First-principles data

* BiS2 [P21/c]: r2SCAN+rVV10 net magnetic moment μ 0.0 μ_B/atom
* tetragonal Bi1 Cs1 Mg1 [P4/nmm, No. 129]: r2SCAN+rVV10 net magnetic moment μ 0.0 μ_B/atom
* cubic Al1 N1 Sc3 Zn2 [Fd-3m, No. 227]: DFT (PBEsol) net magnetic moment μ 0.0 μ_B/atom
* trigonal Ba1 H1 Lu1 O2 [P31, No. 144]: r2SCAN meta-GGA net magnetic moment μ 0.0 μ_B/atom
* orthorhombic Ba1 Pd3 Y1 [Immm, No. 71]: r2SCAN meta-GGA net magnetic moment μ 0.0 μ_B/atom
* rhombohedral As1 Ga3 In4 O13 [R-3, No. 148]: r2SCAN meta-GGA net magnetic moment μ 0.0 μ_B/atom
* tetragonal Cs1 Ir1 Pt1 Si2 [I-4m2, No. 119]: r2SCAN meta-GGA net magnetic moment μ 0.0 μ_B/atom
* Ta3BeB5 [P-62m]: r2SCAN meta-GGA net magnetic moment μ 0.0 μ_B/atom
* monoclinic Bi2 O10 Se3 [C2/c, No. 15]: r2SCAN meta-GGA net magnetic moment μ 0.0 μ_B/atom
* tetragonal B2 Ru5 Si1 W2 [P4/mbm, No. 127]: r2SCAN meta-GGA net magnetic moment μ 0.0 μ_B/atom
* triclinic Cu2 F2 K1 Li1 O10 Si4 [P-1, No. 2]: r2SCAN+U (remark: the magnetic order is undecided) net magnetic moment μ 0.0 μ_B/atom
* trigonal In5 N11 Zr8 [P-3m1, No. 164]: r2SCAN meta-GGA net magnetic moment μ 0.0 μ_B/atom
* triclinic Cu1 Lu1 O6 Y2 [P-1, No. 2]: r2SCAN meta-GGA net magnetic moment μ 0.0 μ_B/atom
* tetragonal Cu2 O4 Pb1 [I41/a, No. 88]: r2SCAN+U+rVV10 net magnetic moment μ 0.0 μ_B/atom
* monoclinic Cd5 Hg4 S8 Te2 Zn1 [C2, No. 5]: r2SCAN+rVV10 net magnetic moment μ 0.0 μ_B/atom
* tetragonal Li2 Mg1 Ni1 [P4mm, No. 99]: r2SCAN meta-GGA net magnetic moment μ 0.0 μ_B/atom
* MnPd3Zn2 [P2/m]: r2SCAN meta-GGA net magnetic moment μ 0.0 μ_B/atom
* monoclinic O7 Te2 Y2 [P2/c, No. 13]: r2SCAN meta-GGA net magnetic moment μ 0.0 μ_B/atom
* rhombohedral F1 Ir1 O15 Pt7 [R3, No. 146]: HSEsol net magnetic moment μ 0.0 μ_B/atom
* tetragonal Ge1 Hg2 Pd5 [P4/mmm, No. 123]: DFT (PBEsol) net magnetic moment μ 0.0 μ_B/atom
* monoclinic Co1 Fe5 N6 [C2, No. 5]: r2SCAN meta-GGA net magnetic moment μ 0.0 μ_B/atom
* rhombohedral Ca1 N2 Sn1 [R-3m, No. 166]: r2SCAN+rVV10 net magnetic moment μ 0.0 μ_B/atom
* marcasite LiO2 [Pnnm]: r2SCAN meta-GGA net magnetic moment μ 0.0 μ_B/atom
* Ti34N41 [Amm2]: r2SCAN meta-GGA net magnetic moment μ 0.0 μ_B/atom